First-principles data

HfPdRuCu (P4/mmm, #123), 2/2 SL / DFT (r2SCAN) / theoretical density: 12.53 g/cm^3 / ⟨d_NN⟩: 2.681 Å / lattice parameter along the a axis: 4.015 Å / lattice constant c: 14.79 Å / average nearest-neighbor distance around Ru (CN = 12): 2.740 Å / average nearest-neighbor distance around Pd (CN = 12): 2.793 Å